Simulation summary

Sc3RuIr2Al3 [P-62m] was studied in GGA-PBEsol, where its calculated band gap equals 0.00 eV.
FeCo3 [P-6m2] was studied in r²SCAN, where its calculated band gap equals 0.00 eV.
Within DD-RSH-CAM, Na2TlNbO4 [I-42m] (+1% (110) biaxial strain) is found to have a calculated band gap of 5.67 eV.
MgZn3Se2Te2 [Pmm2] was studied in optB88-vdW, where its calculated band gap equals 1.05 eV.
Within GGA-PBEsol, Pb5CdSe3Te3 [P3m1] is found to have a calculated band gap of 0.45 eV.
Within WC, Cs3AlF6 [Fm-3m] is found to have a calculated band gap of 6.59 eV.
Within HSE, CrFCl2 [Immm] is found to have a calculated band gap of 3.38 eV.
SrOsF6 [R-3m] was studied in HSE, where its calculated band gap equals 2.16 eV.
Cs2FeBrF6 [I4/mmm] (-1.2% uniaxial strain along [110]) was studied in LDA+U, where its calculated band gap equals 0.67 eV.
Sc2Co3Si [P63/mmc] was studied in HSE12s, where its calculated band gap equals 0.00 eV.
Within SCAN, Ni9Al2Si [P4/mmm] (at 4.5 gigapascals) is found to have a calculated band gap of 0.00 eV.
Au2AgCu2In [P3m1] was studied in vdW-DF3-opt1, where its calculated band gap equals 0.00 eV.
Within HISS, BaSr3Pt4Te4 [C2/m] is found to have a calculated band gap of 0.00 eV.
GaNbO4 [C2/m] (+4.5% (001) biaxial strain) was studied in HSE, where its calculated band gap equals 4.97 eV.
Within sX-LDA, Ca3SnSe4 [P4/mmm] is found to have a calculated band gap of 0.60 eV.
Cs2FeF6 [P-3m1] (ferromagnetically ordered) was studied in GGA-PBEsol, where its calculated band gap equals 0.00 eV.
Within rev-vdW-DF2, CF5NS2 [P-1] (at 1.5 gigapascals) is found to have a calculated band gap of 2.77 eV.
CdGe2O5 [P-1] was studied in PBEsol+D3(BJ), where its calculated band gap equals 1.69 eV.
Zr2TeSe [P-6m2] was studied in HSE, where its calculated band gap equals 0.00 eV.
Within OFR2, Hf2Ti2PdCu [Cmmm] is found to have a calculated band gap of 0.00 eV.
Within HSE06+D3, C7H6N2 [P21] (at 1.5 GPa) is found to have a calculated band gap of 4.25 eV.
Ti5Al3 [Cmmm] was studied in HSE, where its calculated band gap equals 0.00 eV.
Within LDA, FeAgO4 [I-4] (under biaxial strain of +1.6% in the (100) plane, other dimensions fixed) is found to have a calculated band gap of 0.00 eV.
Sr2CaCoS6 [P21/c] (ferromagnetically ordered) was studied in HSE, where its calculated band gap equals 0.00 eV.